Q: What does r2SCAN+rVV10 give for a surface N atom (bonded to 3 Ga, and to Al of the adsorbate; 0.1 Å above the adsorbate-free surface's top heavy atom) beside reacted AlMe2(OiPr) (split into C4H10AlO (on Ga and N) and CH3 (on Ga)) on pristine GaN (10-10) facet (surface concentration Γ = 1.01 nm⁻²) (remark: other products may be lower)?
A: The distance from N to its nearest bonded Ga neighbour is 1.89 Å, the longest N–Ga bond is 2.01 Å and the surface–adsorbate N–Al bond length is 2.13 Å.